Calculated properties

monoclinic Mg$_{3}$Ga$_{2}$SnO$_{8}$ [Cm, no. 8], Sn$_\text{i}^{×}$, 28-atom cell, from the pure elements | r2SCAN+D3(BJ)-ATM | formation energy 7.67 eV
VRh3 [P63/mmc], neutral Rh-on-V antisite, 24-atom cell, V-rich | r2SCAN+SOC | formation energy 2.33 eV
tetragonal Zr$_{2}$PdCu$_{3}$In$_{2}$ [P$\bar{4}$m2, no. 115], Zr$_\text{In}^{×}$, 32-atom cell | r²SCAN | largest displacement of a host atom 0.157 Å
Nb6Mo6Pb2SiGe [R3] | GGA-PBEsol | E$_{f}$ -0.09 eV per atom